{"formula": "Ba2S", "sg": "P4/nmm", "case": "neutral Ba vacancy (5-fold site), 24-atom cell", "xc": "r²SCAN", "average DOS within approximately ±0.4 eV of the Fermi level [states/eV per atom]": 0.647}